Within r2SCAN+D3(BJ), 1T-VSe₂ is found to have an electronic density of states near the Fermi level (within about 0.4 eV) of 0.581 states/eV per atom, an electron spin polarization in an energy window around E_F of 78.19 % and a highest spin magnetic moment among all atomic sites of 1.300 μ_B.
Within r2SCAN meta-GGA, P(Te) in Sc₆OsTe₂ (P6̄2m) (1 out of 6) is found to have an electronic density of states near the Fermi level (within about 0.4 eV) of 0.816 states/eV per atom.
HfNiCuIn (P-3m1) was studied in TM, where its electronic density of states near the Fermi level (within about 0.4 eV) equals 0.524 states/eV per atom.
Within DFT (PBEsol), TaMoCuAl₈ (Cm) (remark: doubtful: the average over energy may be far from the value at the Fermi level itself, and can even change the other way) is found to have an electronic density of states near the Fermi level (within about 0.4 eV) of 0.255 states/eV per atom.
Nb(W) (next to 8 V) in V₅W₄ (P3̄m1) (1 out of 16) was studied in HSE06 hybrid DFT, where its electronic density of states near the Fermi level (within about 0.4 eV) equals 0.764 states/eV per atom.
Within r2SCAN meta-GGA, MnTi₂O₄ (I4₁/amd) is found to have an electronic density of states near the Fermi level (within about 0.4 eV) of 0.612 states/eV per atom, an electron spin polarization in an energy window around E_F of 19.25 % and a highest spin magnetic moment among all atomic sites of 4.340 μ_B.
Vac(Ga) (q = 0) (site 4 of 4) in Ti₃Ga₅ (Pmmm) (supercell size: 32 atoms) was studied in N12, where its electronic density of states near the Fermi level (within about 0.4 eV) equals 0.617 states/eV per atom.
Within optPBE-vdW, Vac(Pt) (q = 0) in Cr3Si-type Ta₃Pt (supercell size: 32 atoms) is found to have an electronic density of states near the Fermi level (within about 0.4 eV) of 0.950 states/eV per atom.